First-principles data

[HSE06] SiGe (R3), neutral vacancy on the silicon sublattice (VSi) (next to 2 Ge and 2 Si), in the silicon-rich limit, using a cell of 32 atoms (remark: doubtful: it includes the strain energy of another functional's geometry): E_f = 1.91 eV
[PBEsol] BaPd5 (P6/mmm), Sr substituting for Ba, 1 in 6: substitution energy E_sub = -0.10 eV
[AM05] Mn3Fe3Co2Ni4 (P4mm), platinum at the nickel position (PtNi) (site 1 of 4), 25% Pt-doped (remark: doubtful): total magnetic moment per cell = 13.08 Bohr magnetons
[r2SCAN] MgRh3In2 (P4/mmm), Cd substituting for In, 1 in 8: density of states N(E) averaged over approximately E_F ± 0.4 eV = 0.305 states/eV per atom
[r2SCAN-L] Ti2NbCN2 (I4/mmm): density of states N(E) averaged over approximately E_F ± 0.2 eV = 0.365 states/eV per atom
[PBEsol] Sc2GeN (R-3m), neutral germanium antisite on the nitrogen site (GeN), 28-atom supercell, referenced to the pure elements: E_f = 5.27 eV
[r2SCAN] niobium diboride (P-3m1), selenium at the boron position (SeB), site fraction 1/36: density of states N(E) averaged over approximately E_F ± 0.4 eV = 0.376 states/eV per atom
[r2SCAN] strontium orthogermanate (P2_1/m), (010) slab, 14.6 Å thick layer: specific surface energy = 0.62 J m⁻²